Relaxed structures from a DFT study of the reaction F* + H* → HF(g) (recombinative desorption) at the two atoms of one dimer (Ge-F and Sn-H) on otherwise Cl-covered Ge(001)-2×1

They can include metastable forms and reference structures, such as a clean host or a free molecule. Learned potentials proposed many of the starting structures, and made any amorphous part.

A slab (Cl14FGe111H33Sn), relaxed in r2SCAN+rVV10 with the first 64 atoms held:
160
Lattice="16.001 0 0 0 16.001 0 0 0 25" pbc="T T F"
H 2 0.829 6
H 6 0.829 6
H 10.001 0.829 6
H 14.001 0.829 6
H 2 3.171 6
H 6 3.171 6
H 10.001 3.171 6
H 14.001 3.171 6
H 2 4.829 6
H 6 4.829 6
H 10.001 4.829 6
H 14.001 4.829 6
H 2 7.171 6
H 6 7.171 6
H 10.001 7.171 6
H 14.001 7.171 6
H 2 8.83 6
H 6 8.83 6
H 10.001 8.83 6
H 14.001 8.83 6
H 2 11.172 6
H 6 11.172 6
H 10.001 11.172 6
H 14.001 11.172 6
H 2 12.83 6
H 6 12.83 6
H 10.001 12.83 6
H 14.001 12.83 6
H 2 15.172 6
H 6 15.172 6
H 10.001 15.172 6
H 14.001 15.172 6
Ge 2 2 7
Ge 6 2 7
Ge 10.001 2 7
Ge 14.001 2 7
Ge 2 6 7
Ge 6 6 7
Ge 10.001 6 7
Ge 14.001 6 7
Ge 2 10.001 7
Ge 6 10.001 7
Ge 10.001 10.001 7
Ge 14.001 10.001 7
Ge 2 14.001 7
Ge 6 14.001 7
Ge 10.001 14.001 7
Ge 14.001 14.001 7
Ge 0 2 8.414
Ge 4 2 8.414
Ge 8.001 2 8.414
Ge 12.001 2 8.414
Ge 0 6 8.414
Ge 4 6 8.414
Ge 8.001 6 8.414
Ge 12.001 6 8.414
Ge 0 10.001 8.414
Ge 4 10.001 8.414
Ge 8.001 10.001 8.414
Ge 12.001 10.001 8.414
Ge 0 14.001 8.414
Ge 4 14.001 8.414
Ge 8.001 14.001 8.414
Ge 12.001 14.001 8.414
Ge 4.027 0 9.822
Ge 7.972 0 9.821
Ge 12.028 0 9.822
Ge 15.975 0 9.821
Ge 4.027 3.999 9.821
Ge 7.976 4.001 9.826
Ge 12.022 4 9.825
Ge 15.974 3.999 9.821
Ge 4.029 8 9.822
Ge 7.976 8.001 9.824
Ge 12.029 8 9.823
Ge 15.972 8.001 9.823
Ge 4.027 12.002 9.821
Ge 7.976 12 9.826
Ge 12.022 12 9.825
Ge 15.974 12.002 9.821
Ge 2 0 11.159
Ge 9.999 0 11.158
Ge 2 3.999 11.158
Ge 9.999 4.011 11.174
Ge 2.001 8.001 11.157
Ge 10.004 8 11.163
Ge 2 12.002 11.158
Ge 9.999 11.99 11.174
Ge 5.999 0 11.308
Ge 14.003 0 11.306
Ge 5.999 3.999 11.306
Ge 14 3.997 11.303
Ge 6.001 8.001 11.309
Ge 14 8 11.312
Ge 5.999 12.002 11.306
Ge 14.001 12.004 11.303
Ge 2 2 12.535
Ge 9.999 1.999 12.537
Ge 2.004 6 12.531
Ge 2.004 10.001 12.531
Ge 2 14.001 12.535
Ge 9.999 14.002 12.537
Ge 10.006 6.015 12.556
Ge 10.006 9.986 12.556
Ge 5.999 2 12.764
Ge 14.002 1.998 12.762
Ge 6 5.998 12.762
Ge 14.001 5.991 12.759
Ge 5.999 10.004 12.762
Ge 14.001 10.009 12.759
Ge 5.998 14.001 12.764
Ge 14.002 14.003 12.762
Ge 0.089 2 14.078
Ge 3.91 2 14.078
Ge 8.086 1.998 14.08
Ge 11.914 1.98 14.077
Ge 0.09 5.995 14.067
Ge 3.91 6.001 14.079
Ge 8.081 6.006 14.084
Ge 11.926 5.976 14.086
Ge 0.09 10.004 14.067
Ge 3.91 10 14.079
Ge 8.081 9.995 14.084
Ge 11.926 10.025 14.086
Ge 0.089 14 14.078
Ge 3.91 14.001 14.078
Ge 8.085 14.004 14.08
Ge 11.914 14.022 14.077
Ge 0.74 -0.001 15.333
Ge 3.261 0 15.334
Ge 8.734 0 15.338
Ge 11.255 0 15.339
Ge 0.74 4 15.331
Ge 3.261 4 15.333
Ge 8.743 4.001 15.323
Ge 11.264 3.977 15.308
Ge 0.731 7.999 15.318
Ge 3.257 8.001 15.338
Ge 0.74 11.999 15.331
Ge 3.261 12.001 15.334
Ge 8.743 12.001 15.323
Ge 11.264 12.025 15.308
Ge 8.66 8 15.385
Sn 11.336 8.001 15.633
F 7.829 8.001 16.918
H 11.954 8 17.221
Cl 11.992 4.057 17.338
Cl 15.932 7.999 17.321
Cl 11.993 11.945 17.338
Cl -0.001 0 17.352
Cl 3.998 0 17.354
Cl 7.998 0 17.359
Cl 11.996 0 17.359
Cl 0.001 4.006 17.352
Cl 3.996 3.999 17.354
Cl 8.028 4.036 17.353
Cl 3.995 8.001 17.355
Cl 0.001 11.995 17.352
Cl 3.995 12.006 17.355
Cl 8.028 11.966 17.352
